monoclinic Rb3GaP2 (space group C2/c), on the lattice of K3GaP2; PBE; mean electron effective mass 0.33 electron masses
hexagonal Mg4PI5 (space group P-62m); PBE; mean electron effective mass 0.23 electron masses
tetragonal MnS (manganese(II) sulfide) (space group I-4m2); PBE (remark: doubtful); mean electron effective mass 2.70 electron masses
tetragonal HfGeO4 (hafnium germanate) (space group I-4m2); r2SCAN+rVV10; mean electron effective mass 0.50 electron masses